compound	case	functional	remark	result
hydroxyl-covered monoclinic HfO$_2$(001) with a bridging OH density of 7.6 × 10¹⁴ cm⁻²	Al atom (in AlCl2; bonded to 2 Cl, and to 3 O of the surface) of the adsorbed product of the step O-H* + AlCl3 → O-AlCl2* + HCl, areal coverage of 0.95 per square nanometer	HSE06 ΔSCF on r²SCAN+rVV10 geometries	not checked against measurements; the product may have lower forms	shift in Al 2p3/2 core ionisation energy relative to aluminum attached to 3 Cl in AlCl$_3$ gas -3.33 eV
hydroxyl-covered monoclinic ZrO$_2$($\bar{1}$11) with a bridging OH density of 4.5 × 10¹⁴ cm⁻²	Al atom (bonded to O and 2 C, and to O of the surface) of intact adsorbed AlMe2(OiPr), areal coverage of 0.75 per square nanometer	r²SCAN ΔSCF on r²SCAN+rVV10 geometries	not checked against measurements; a bond of the surface opens	ΔBE(Al 2p3/2) vs. Al bonded to O and 2 C in AlMe2(OiPr) gas -1.59 eV; initial-state part of the Al 2p3/2 shift (relative to Al bonded to O and 2 C in gaseous AlMe2(OiPr)) -0.33 eV; Al 2p3/2 final-state (relaxation) shift relative to Al bonded to O and 2 C in gas-phase DMAI -1.26 eV
pristine Mo(110)	Al atom (in C3H11AlN; bonded to 2 H and N, and to 3 Mo of the surface) of reacted AlH3(NMe3) (split into C3H11AlN (on Mo) and H (on Mo)), areal coverage of 0.89 per square nanometer	r²SCAN ΔSCF on r²SCAN+rVV10 geometries	not checked against measurements; other products may be lower	core-level Al 2p3/2 binding-energy shift (relative to Al bonded to 3 H and N in gaseous AlH3(NMe3), after adding the adsorbate-free surface's work function) -0.90 eV; initial-state part of the Al 2p3/2 shift (relative to Al bonded to 3 H and N in gaseous AlH3(NMe3), after adding the adsorbate-free surface's work function) 2.31 eV; final-state (screening) part of the Al 2p3/2 shift (relative to Al bonded to 3 H and N in gaseous AlH3(NMe3), after adding the adsorbate-free surface's work function) -3.21 eV
clean α-Al$_2$O$_3$(0001) slab	surface Al atom (bonded to 6 O; 0.7 Å below the adsorbate-free surface's top heavy atom) beside reacted SF4 (split into F3S (on O) and F (on Al)), areal coverage of 0.73 per square nanometer	HSE06 ΔSCF on r²SCAN+rVV10 geometries	its lab check passed, but had no case like this; other products may be lower	XPS chemical shift of Al 2p3/2 from the substrate component -0.14 eV
bare AlN(10-10)	surface Al atom (bonded to 3 N, and to C of the adsorbate; 0.2 Å above the adsorbate-free surface's top heavy atom) beside reacted GaEt3 (split into C4H10Ga (on Al and N) and C2H5 (on Al)), coverage 1.08 per nm²	r²SCAN ΔSCF on r²SCAN+rVV10 geometries	its lab check passed, but had no case like this; other products may be lower	XPS chemical shift of Al 2p3/2 from the substrate component -0.63 eV; Al 2p3/2 BE shift from the substrate line (initial-state part only) -0.73 eV; relaxation contribution to the Al 2p3/2 chemical shift with respect to the substrate peak 0.10 eV
amorphous Si2N2O with 1.7 NH2, 3.4 OH and 3.4 NH per nm²	Al atom (bonded to 3 Cl, and to O of the surface) of intact adsorbed AlCl3, coverage 0.85 per nm²	HSE06 ΔSCF on r²SCAN+rVV10 geometries	not checked against measurements; one small patch, and a learned potential made the glass; the surface is metastable, as it has a lower form; a bond of the surface opens	shift in Al 2p3/2 core ionisation energy relative to aluminum attached to 3 Cl in AlCl$_3$ gas -3.67 eV
α-cristobalite SiO2(101) with 4.9 single silanols per nm²	Al atom (in C2H6AlO; bonded to O and C, and to 2 O of the surface) of the adsorbed product of the step O-AlMe2* + N2O → O-AlMe(OMe)* + N2 (earlier: AlMe3 monomer binds at O-H and loses Me as CH4), coverage 0.61 per nm²	PBEsol ΔSCF on r²SCAN+rVV10 geometries	not checked against measurements; the product may have lower forms	core-level shift (CLS) of Al 2p3/2 relative to aluminum coordinated to 3 C in the free AlMe3 molecule 0.09 eV
β-Si3N4(0001) with 6.0 OH and 6.0 NH per nm²	Al atom (bonded to 3 Cl, and to O of the surface) of intact adsorbed AlCl3, coverage 0.67 per nm²	r²SCAN ΔSCF on r²SCAN+rVV10 geometries	not checked against measurements; the surface is metastable, as it has a lower form; a bond of the surface opens	shift in Al 2p3/2 core ionisation energy relative to aluminum attached to 3 Cl in AlCl$_3$ gas -2.28 eV; initial-state term of ΔE$_B$(Al 2p3/2) relative to Al attached to 3 Cl in AlCl$_3$ gas -1.24 eV; final-state contribution to the Al 2p3/2 core-level shift relative to Al bonded to 3 Cl in gas-phase AlCl$_3$ -1.04 eV
Si(111):F with a single F on every topmost Si atom	Al atom (in C2H6AlCl; bonded to 2 C and Cl, and to F of the surface) of reacted AlMe2Cl (turned into C2H6AlClF (with F from the slab, on Si)), areal coverage of 0.87 per square nanometer	HSE06 ΔSCF on r²SCAN+rVV10 geometries	not checked against measurements; an idealized termination; other products may be lower	Al 2p3/2 binding energy shift relative to Al bonded to 2 C and Cl in gas-phase AlMe2Cl -0.82 eV
hydroxylated h-La$_2$O$_3$(0001) with 10.0 OH nm⁻²	Al atom (in C4H10Al; bonded to 2 C, and to 2 O of the surface) of the adsorbed product of the step O-H* + AlEt3 → O-AlEt2* + C2H6, areal coverage of 0.83 per square nanometer	HSE06 ΔSCF on r²SCAN+rVV10 geometries	not checked against measurements; one of several forms of this termination; the surface is metastable, as it has a lower form; the product may have lower forms; a little less sure, as it converged slowly	ΔBE(Al 2p3/2) relative to Al bound to 3 C in TEAl vapor -2.67 eV
Si0.5Ge0.5(100), with OH on each dimer's Si and H on its Ge, on alternate sides of the row	Al atom (bonded to 3 Cl, and to O of the surface) of intact adsorbed AlCl3, coverage 0.82 per nm²	HSE06 ΔSCF on r²SCAN+rVV10 geometries	not checked against measurements; one random arrangement of the alloy	shift in Al 2p3/2 core ionisation energy relative to aluminum attached to 3 Cl in AlCl$_3$ gas -2.74 eV
clean Cu$_2$O(111) slab	Al atom (in C4H10Al; bonded to 2 C, and to 2 O of the surface) of reacted AlEt3 (split into C4H10Al (on Cu and O) and C2H5O (with O from the slab, with no bond to the surface)), areal coverage of 0.81 per square nanometer	HSE06 ΔSCF on r²SCAN+rVV10 geometries	not checked against measurements; another termination may be more stable; the surface is metastable, as it has a lower form; other products may be lower	ΔBE(Al 2p3/2) relative to Al bound to 3 C in TEAl vapor -0.53 eV